Simulation summary

Task: estimate the ωB97M-V//ωB97X-D3(BJ) result for electron-impact ion-pair formation from gas-phase ZnHCl giving ZnCl⁺ and H⁻ (remark: not checked against measurements).
Answer: thermochemical threshold energy at 0 K 11.54 eV

Task: estimate the ωB97M-V//ωB97X-D3(BJ) result for the gas-phase dissociative ionization e⁻ + SnBrI → SnI⁺ + Br + 2 e⁻ (remark: not checked against measurements).
Answer: thermochemical threshold energy at 0 K 10.21 eV